{"compound": "monoclinic BiS6Sc3(010)", "space_group": "P2_1/m", "system": "5.6 Å film", "method": "r2SCAN", "electron affinity [eV]": 4.44}
{"compound": "monoclinic FeRbSe2", "space_group": "C2/c", "method": "r2SCAN", "largest spin moment on one atom [μB]": 3.429, "experiment": "ordered moment 2.66 μB (for Fe, moment perpendicular to chain)"}
{"compound": "tetragonal AlS2Sn(100)", "space_group": "I4/mcm", "system": "3.9 Å film", "method": "PBEsol", "remark": "doubtful", "density of states within about 0.2 eV of the Fermi level [states/eV per atom]": 0.415}
{"compound": "monoclinic InPt2Sr2(100)", "space_group": "C2/c", "system": "19.9 Å film", "method": "r2SCAN", "density of states within about 0.2 eV of the Fermi level [states/eV per atom]": 0.443}
{"compound": "tetragonal AlCu2InTe4(100)", "space_group": "I-4", "system": "12.2 Å film", "method": "HSE06", "calculated smallest direct gap [eV]": 1.787}
{"compound": "NiZrGeAs", "space_group": "P4/nmm", "system": "(100) surface, 7.4 Å film", "method": "r²SCAN+rVV10", "work function [eV]": 4.54}
{"compound": "trigonal Eu2O2S(11-20)", "space_group": "P-3m1", "system": "3.8 Å film", "method": "PBEsol", "calculated band gap [eV]": 0.00}
{"compound": "hexagonal IrMg4PtSi2", "space_group": "P-6m2", "method": "PET-OMat-S (machine-learned potential)", "shear modulus (Hill average) [GPa]": 67.95, "Young's modulus (Hill average) [GPa]": 166.2, "elastic constant C11 [GPa]": 232.9, "elastic constant C12 [GPa]": 93.02, "elastic constant C13 [GPa]": 40.34, "elastic constant C33 [GPa]": 136.6}
{"compound": "orthorhombic BaP10", "space_group": "Cmc2_1", "system": "Sb_P (site 6 of 8), 1 in 60", "method": "PBEsol", "substitution energy [eV]": 0.86}
{"compound": "Ba2Cu2HfS5", "space_group": "C2/m", "system": "(010) surface, 7.8 Å film", "method": "HISS", "ionization energy [eV]": 5.09}
{"compound": "tetragonal Ge5La8Rh", "space_group": "I-4", "system": "N_i^0, 28-atom cell, from the pure elements", "method": "LDA", "remark": "doubtful: it includes the strain energy of another functional's geometry", "defect formation energy [eV]": -2.29}
{"compound": "tetragonal Ga2PdSrZn", "space_group": "I-4m2", "method": "PET-OMat-S (machine-learned potential)", "shear modulus (Hill average) [GPa]": 17.79, "Young's modulus (Hill average) [GPa]": 48.64, "elastic constant C11 [GPa]": 103.9, "elastic constant C12 [GPa]": 29.22, "elastic constant C13 [GPa]": 49.47, "elastic constant C33 [GPa]": 85.97}
{"compound": "trigonal CdS3Zn2(10-10)", "space_group": "P31m", "system": "5.8 Å film", "method": "r2SCAN", "electron affinity [eV]": 3.47}
{"compound": "La2Te3MoO12", "space_group": "Pnma", "system": "Bi substituting for Te (6-fold site), 1 in 12", "method": "r2SCAN", "net spin moment of the cell [μB]": 1, "largest spin moment on one atom [μB]": 0.316}
{"compound": "tetragonal Ge2W", "space_group": "I4/mmm", "system": "Pd_W, 1 in 9", "method": "revTPSS", "remark": "doubtful: it includes the strain energy of another functional's geometry", "substitution energy [eV]": 0.55}
{"compound": "AuInLa", "system": "(001)-cut slab, about 12 Å thick (on the ordered crystal's own axes), with Ca for the outermost La", "method": "HSE06", "calculated band gap [eV]": 0.00}
{"compound": "tetragonal CrHf2N4Ti", "space_group": "I-4m2", "system": "V_Cr^0, 32-atom cell, from the pure elements", "method": "PBEsol", "defect formation energy [eV]": -0.21}
{"compound": "hexagonal Ba5Cd6", "space_group": "P-6m2", "method": "r²SCAN-L", "calculated band gap [eV]": 0.00}
{"compound": "L12 CrPt3", "space_group": "Pm-3m", "system": "Cu substituting for Cr, 1 in 8", "method": "r2SCAN", "lattice constant a [Å]": 3.890, "mean distance from the doped site to its 12 nearest neighbours [Å]": 2.757, "change in volume per atom [%]": -0.278}
{"compound": "rhombohedral FeLa2O6Sn", "space_group": "R-3", "system": "Zr_La, 1 in 6", "method": "WC", "remark": "not the ground state", "net spin moment of the cell [μB]": 13, "largest spin moment on one atom [μB]": 3.903}
{"compound": "Ti2Nb2Ge7Si", "space_group": "C2", "system": "neutral Nb vacancy (next to 8 Ge and 2 Si), 24-atom cell, from the pure elements", "method": "PBEsol", "defect formation energy [eV]": 2.80}
{"compound": "monoclinic Bi2SeTe2(010)", "space_group": "P2_1/m", "system": "8.7 Å film", "method": "HSE06", "ionization energy [eV]": 5.76}
{"compound": "tetragonal BaPt4Si4(100)", "space_group": "I4/m", "system": "12.7 Å film", "method": "r2SCAN", "mean distance to the nearest neighbour [Å]": 2.472, "distance between the film's outermost nuclei [Å]": 11.23, "shortest distance between two atoms [Å]": 2.318}
{"compound": "CuS2", "space_group": "Pa-3", "system": "neutral Cu vacancy, 24-atom cell", "method": "PBEsol", "remark": "doubtful: the average over energy may be far from the value at the Fermi level itself, and can even change the other way", "density of states within about 0.4 eV of the Fermi level [states/eV per atom]": 0.500}
{"compound": "Mo2IrRh", "space_group": "Pmm2", "system": "neutral Rh-on-Mo antisite (site 1 of 2), 32-atom cell", "method": "vdW-DF-C09", "density of states within about 0.4 eV of the Fermi level [states/eV per atom]": 0.728}
{"compound": "tetragonal AuLaPdSn2", "space_group": "P4/nmm", "system": "V_Au^0, 30-atom cell", "method": "r2SCAN", "density of states within about 0.4 eV of the Fermi level [states/eV per atom]": 0.438}
{"compound": "monoclinic PdSe3Sn", "space_group": "C2/m", "system": "V_Sn^0, 30-atom cell", "method": "PBEsol", "remark": "doubtful", "net spin moment of the cell [μB]": 0.000}
{"compound": "tetragonal La5PSb4", "space_group": "I4/mmm", "system": "V_Sb^0 (site 2 of 2), 30-atom cell", "method": "PBEsol", "density of states within about 0.4 eV of the Fermi level [states/eV per atom]": 0.330}
{"compound": "tetragonal AtBaH(100)", "space_group": "P4/nmm", "system": "14.2 Å film", "method": "r²SCAN+SOC", "remark": "doubtful: it includes the strain energy of another functional's geometry", "surface energy [J/m2]": 0.37}
{"compound": "tetragonal Br2Cl4K2W", "space_group": "I4/m", "system": "V_Cl^0, 36-atom cell, from the pure elements", "method": "PET-OMat-S (machine-learned potential)", "defect formation energy [eV]": 2.38}
{"compound": "monoclinic I3InMn(110)", "space_group": "C2/m", "system": "8.5 Å film", "method": "HSE06", "remark": "not the ground state", "largest spin moment on one atom [μB]": 4.489}
{"compound": "trigonal Ca9O2Sn3", "space_group": "P-3m1", "system": "Cd_Ca (14-fold site), 1 in 18", "method": "CAM-B3LYP+SOC", "remark": "doubtful", "calculated widest gap near the Fermi level [eV]": 1.982, "calculated gap between filled and empty levels [eV]": 1.982}